Computed values

crystal	symmetry	system	theory	remark	result
In-Ga-O in the amorphous phase (In:Ga at. ratio 3:1)	-	O atom (neighbours Ga at 1.85 Å (which has 5 O), In at 2.05 Å (5 O), In at 2.12 Å (5 O); 2.39 Å from the defect) at an O vacancy (charge +2; the missing O was bonded to 3 In and 1 Ga; nearest metals In at 2.2 Å, Ga at 2.2 Å, In at 2.3 Å, In at 2.5 Å and In at 3.3 Å), spectrum broadened by 1 eV, photon energies calibrated using the experimental ZnO peak	r2SCAN with a full core hole	such values missed their lab check; a learned potential made the glass; the structure isn't a minimum in HSE06	onset of the O K-edge absorption (where the cross-section reaches 0.25 Mb) 531.60 eV; centroid of the O K-edge absorption (over 528 to 548 eV) 539.06 eV; peak energy of the O K-edge absorption (1st of 5 peaks) 533.5 eV; peak energy of the O K-edge absorption (2nd of 5 peaks) 536.9 eV; peak energy of the O K-edge absorption (3rd of 5 peaks) 538.7 eV; peak energy of the O K-edge absorption (4th of 5 peaks) 542.3 eV
h-boron nitride	P6<sub>3</sub>/mmc, hexagonal	nitrogen-on-boron antisite, at the measured lattice, charge -1, spin 1/2, about Cs symmetry, nucleus: B with 3 N at 1.38 to 1.48 Å, 2.84 Å from the atom with the most spin, mean of 2 alike	PBEsol on HSE06 geometries	a lower, rearranged state exists	isotropic ¹¹B hyperfine coupling a -1.22 MHz; axial ¹¹B hyperfine coupling b (A∥ = a + 2b) -1.45 MHz; quadrupole coupling eQVzz/h of ¹¹B 3.36 MHz; net spin on the atom (in its Voronoi cell) 0.022 electrons
wurtzite GaN	P63mc	B on Ga's site next to Fe on Ga's site, charge 0, spin 5/2, about C1 symmetry, nucleus: Ga with 4 N at 1.95 to 1.96 Å, 3.24 Å from the atom with the most spin	PBEsol on HSE06 geometries	the isotropic part lacks core polarization	isotropic ⁶⁹Ga hyperfine coupling a 9.50 MHz; axial ⁶⁹Ga hyperfine coupling b (A∥ = a + 2b) 1.18 MHz
A-type lanthanum sesquioxide	-	complex of a fluorine atom occupying an oxygen lattice site and a zirconium atom occupying a lanthanum lattice site, q = +2, O site (6 × La, 2.73 Å)	r²SCAN	-	Bader charge of O (one atom 4.3 Å from the defect's centre) -1.36 e; Bader charge of La (one atom 4.9 Å from the defect's centre) 2.09 e
amorphous multicomponent oxide with In, Ga and Zn cations in a mole ratio of 1:2:1	-	O atom (neighbours Ga at 1.89 Å (which has 5 O), Ga at 1.89 Å (5 O), Zn at 1.98 Å (4 O)), undefected host, quenched structure no. 8, broadening width 1 eV, energies corrected to reproduce the experimental peak in ZnO	LAK with a full core hole on r2SCAN geometries	such values missed their lab check; a learned potential made the glass	onset of the O K-edge absorption (where the cross-section reaches 0.25 Mb) 532.50 eV; centroid of the O K-edge absorption (over 528 to 548 eV) 538.38 eV; peak energy of the O K-edge absorption (the only peak) 534.9 eV
(111) surface of SrF<sub>2</sub>	-	reaction Sr(PMe3)* + 2 F* → Sr vacancy + SrF2(PMe3)(g) at a top Sr atom (originally bonded to 7 F), 1.29 nm² supercell	rev-vdW-DF2//r2SCAN+rVV10	not checked against measurements	desorption energy of the etch product 5.99 eV
bulk AlSb (F-43m) in which C substitutes for 6.25% of the Al (N_C = 1.1×10²¹ cm⁻³)	-	neutral dopants in a periodic supercell, lattice constants fixed at the undoped r2SCAN+rVV10 values, without SOC	TASK on r2SCAN geometries	not checked against measurements	calculated change in the band gap on doping (between the host-like band edges) -0.082 eV
HfB<sub>2</sub> (hafnium diboride)	P6/mmm, hexagonal	Zr impurity, Δμ<sub>i</sub> ≤ 0 and vacancy E<sub>f</sub> ≥ 0 as the only bounds on the rich limits, no limits from other compounds	r²SCAN	this method missed its lab check; may not be converged with the cell's size; this route is in doubt	equilibrium activation energy of diffusion by Hf vacancies, from its most stable site (Hf-rich) 11.28 eV; equilibrium activation energy of diffusion by Hf vacancies, from its most stable site (B-rich) 8.07 eV
amorphous multicomponent oxide with In, Ga and Zn cations in a mole ratio of 2:1:3	-	In atom (bonded to 5 O at 2.05 to 2.20 Å), non-defective cell, melt-quench realization 6	r2SCAN with semicore states	such values missed their lab check, which had only other elements; a learned potential made the glass	quadrupole coupling C_Q of ¹¹⁵In 225 MHz
MgZnO<sub>2</sub>(Pmc21):Ga_Zn 6.25%, 1.3×10²¹ cm⁻³	-	ordered alloy phase, periodic dopants in the neutral charge state, undoped r2SCAN lattice vectors, spin-orbit effects omitted	LAK on r2SCAN geometries	not checked against measurements	band velocity relative to the undoped band's (corrected for the array's band folding, at the Fermi surface) 1; spectral weight kept by the unfolded band (at the Fermi surface) 98 %; share of the band on Ga (at the Fermi surface) 4.0 %; share of the band on the replaced atom before doping (at the Fermi surface) 2.0 %
O(2×2)/Ru(0001) surface with hcp-site O at 1/4 ML coverage	-	N atom (bonded to 2 C and Hf; one of 2 alike) of intact adsorbed HfCp(NMe2)3, θ = 0.99 nm⁻²	PBEsol ΔSCF on r2SCAN+rVV10 geometries	not checked against measurements; the hole is probably overscreened in this small cell	core-level N 1s binding-energy shift (relative to N bonded to 2 C and Hf in gaseous HfCp(NMe2)3, a mean over 3 such atoms, after adding the adsorbate-free surface's work function) 0.10 eV
wurtzite AlN	P63mc	Ca on Al's site next to Ti on Al's site, charge +1, spin 1/2, about C1 symmetry, nucleus: N with 4 Al at 1.85 to 1.90 Å, 2.77 Å from the atom with the most spin	r2SCAN on HSE06 geometries	in a test radical the isotropic part was over 25% off the all-electron value	isotropic ¹⁴N hyperfine coupling a 5.30 MHz; axial ¹⁴N hyperfine coupling b (A∥ = a + 2b) 4.01 MHz
gaseous SeH(SH)	-	name: hydrido(sulfanyl)selenium	binary-encounter-Bethe (BEB) theory on G0W0 levels//ωB97X-D3(BJ)	not checked against measurements	total electron-impact ionization cross section at 10 eV 0.0921 Å²; total electron-impact ionization cross section at 12 eV 0.860 Å²; total electron-impact ionization cross section at 15 eV 2.29 Å²; total electron-impact ionization cross section at 20 eV 4.62 Å²; total electron-impact ionization cross section at 30 eV 7.42 Å²; total electron-impact ionization cross section at 50 eV 9.14 Å²
β-gallium sesquioxide	-	complex of an aluminum atom occupying a gallium lattice site and a magnesium atom occupying a gallium lattice site, charge 0, spin 1/2, on the Ga site with 6 O at a mean 2.00 Å and the Ga site with 6 O at a mean 2.00 Å, about C1 symmetry, nucleus: Ga with 4 O at 1.81 to 1.86 Å, 3.23 Å from the atom with the most spin	DD-PBE0 on HSE06 geometries	the isotropic part lacks core polarization	isotropic ⁶⁹Ga hyperfine coupling a -6.09 MHz; axial ⁶⁹Ga hyperfine coupling b (A∥ = a + 2b) 0.54 MHz
Ni<sub>2</sub>Al<sub>3</sub>	P-3m1, trigonal	phosphorus interstitial, alternative low-energy site, P kicks out a host Al atom and occupies its site, coordinated by 5 Ni and 4 Al, 0.19 Å from the nearest ideal Al position, with host Al displaced off-lattice	PBEsol on rescaled r2SCAN geometries	not checked against measurements	relative energy (above r2SCAN's most stable site, which has P next to 6 Ni and 4 Al, host Al displaced off the lattice sites; without zero-point energy) 0.19 eV
an intermediate of the gas-phase ligand exchange Hf(N(CH3)2)4 + SiH2Cl2 → Hf(N(CH3)2)3Cl + SiH2ClN(CH3)2	-	singlet, with both the old and the new bonds	r2SCAN-D4//ωB97X-D3(BJ)	not checked against measurements	enthalpy at 298 K relative to the separated reactants -51.0 kJ/mol